Simulation summary

| formula | system | method | remark | result |
|---|---|---|---|---|
| gaseous HfF(NH2) | name: amidofluorohafnium | ωB97X-D3(BJ) | - | Hirshfeld charge on Hf 0.44 e; Hirshfeld charge on F -0.28 e; total Hirshfeld charge of the coordinated NH2 group -0.16 e |
| gaseous HfCl2(OEt)⁻ | singlet, anion of: dichloro(ethoxo)hafnium | ωB97X-D3(BJ) | - | Hirshfeld charge on Hf 0.03 e; Hirshfeld charge per Cl atom -0.36 e; Hirshfeld group charge q(OEt) -0.32 e |
| gaseous HfCpMe⁺ | doublet, cation of: (cyclopentadienyl)(methyl)hafnium | ωB97X-D3(BJ) | - | Hirshfeld charge on Hf 0.86 e; cyclopentadienyl Hirshfeld charge q(Cp) 0.23 e; methyl ligand Hirshfeld charge q(Me) -0.09 e; Hirshfeld spin density on Hf 0.87; Hirshfeld spin density on the cyclopentadienyl ligand 0.11; Hirshfeld spin population on the methyl ligand 0.02 |
| gaseous HfCpBr3 | name: tribromo(cyclopentadienyl)hafnium | ωB97X-D3(BJ) | - | Hirshfeld charge on Hf 0.49 e; cyclopentadienyl Hirshfeld charge q(Cp) 0.08 e; Hirshfeld charge per Br atom -0.19 e |
| gaseous Hf(NMe2)3(OH) | name: tris(dimethylamido)(hydroxo)hafnium | ωB97X-D3(BJ) | - | Hirshfeld charge on Hf 0.73 e; q_Hirshfeld per NMe2 ligand -0.16 e; Hirshfeld charge on the hydroxyl group -0.24 e |
| gaseous HfCl2(OiPr)⁻ | singlet, anion of: dichloro(isopropoxo)hafnium | ωB97X-D3(BJ) | - | Hirshfeld charge on Hf 0.03 e; Hirshfeld charge per Cl atom -0.36 e; OiPr Hirshfeld charge -0.31 e |
| gaseous HfCpBr2⁺ | singlet, cation of: dibromo(cyclopentadienyl)hafnium | ωB97X-D3(BJ) | - | Hirshfeld charge on Hf 0.80 e; cyclopentadienyl Hirshfeld charge q(Cp) 0.32 e; Hirshfeld charge per Br atom -0.06 e |
| gaseous HfCl3(acac)⁺ | doublet, cation of: (acetylacetonato)trichlorohafnium | ωB97X-D3(BJ) | - | Hirshfeld charge on Hf 0.69 e; Hirshfeld charge per Cl atom -0.15 e; Hirshfeld charge of the acetylacetonate ligand 0.71 e; Hirshfeld spin density on Hf 0.01; Hirshfeld spin density on each chlorine atom 0.00; Hirshfeld spin population on the acetylacetonato ligand 0.98 |
| gaseous HfCl4(AsH3) | name: (arsine)tetrachlorohafnium | ωB97X-D3(BJ) | - | Hirshfeld charge on Hf 0.55 e; lowest Hirshfeld (stockholder) charge at any one chlorine centre -0.20 e; highest net charge on an individual chlorine atom from Hirshfeld population analysis -0.19 e; Hirshfeld charge on the arsine ligand 0.22 e |
| gaseous Hf(NH2)(NMe2)⁻ | doublet, anion of: amido(dimethylamido)hafnium | ωB97X-D3(BJ) | more diffuse functions might bind the anion more | Hirshfeld charge on Hf -0.25 e; total Hirshfeld charge of the coordinated NH2 group -0.34 e; Hirshfeld group charge q(NMe₂) -0.41 e; Hirshfeld spin density on Hf 0.97; spin population of the amido fragment from Hirshfeld analysis 0.00; Hirshfeld α − β electron population of the N(CH₃)₂ fragment 0.02 |
| gaseous Hf(NEt2)⁺ | singlet, cation of: (diethylamido)hafnium | ωB97X-D3(BJ) | - | Hirshfeld charge on Hf 0.80 e; Hirshfeld charge on the NEt2 ligand 0.20 e |
| gaseous HfEtCl⁺ | doublet, rearranged, cation of: chloro(ethyl)hafnium | ωB97X-D3(BJ) | - | Hirshfeld charge on Hf 0.93 e; Hirshfeld charge on Cl -0.07 e; Hirshfeld spin density on Hf 0.92; Hirshfeld spin density on Cl 0.01 |
| gaseous HfF3(NH3)⁺ | singlet, cation of: amminetrifluorohafnium | ωB97X-D3(BJ) | - | Hirshfeld charge on Hf 1.20 e; Hirshfeld charge per F atom -0.22 e; stockholder (Hirshfeld) charge on the ammine group 0.46 e |
| gaseous Hf(NMe2)3(NEtMe)⁻ | doublet, anion of: tris(dimethylamido)(ethylmethylamido)hafnium | ωB97X-D3(BJ) | the ion is at best metastable | Hirshfeld charge on Hf 0.50 e; algebraically smallest sum of Hirshfeld atomic charges over one N(CH₃)₂ ligand -0.42 e; highest net Hirshfeld charge of any dimethylamide ligand -0.34 e; net Hirshfeld charge on the ethylmethylamide ligand -0.34 e; Hirshfeld spin density on Hf 0.70; lowest Hirshfeld group spin population among the N(CH3)2 ligands 0.03 |
| gaseous HfCpH2 | name: (cyclopentadienyl)dihydridohafnium | ωB97X-D3(BJ) | - | Hirshfeld charge on Hf 0.46 e; cyclopentadienyl Hirshfeld charge q(Cp) -0.03 e; lowest Hirshfeld charge on a terminal H atom bonded to the central Hf -0.22 e; maximum partial charge (Hirshfeld) of any monatomic H ligand on the central Hf -0.21 e; Hirshfeld spin density on Hf 0.84; Hirshfeld spin density on the cyclopentadienyl ligand 0.14 |
| gaseous Hf(NEtMe) | name: (ethylmethylamido)hafnium | ωB97X-D3(BJ) | - | Hirshfeld charge on Hf 0.12 e; net Hirshfeld charge on the ethylmethylamide ligand -0.12 e; Hirshfeld spin density on Hf 0.98; integrated Hirshfeld spin density on the ethylmethylamido ligand 0.02 |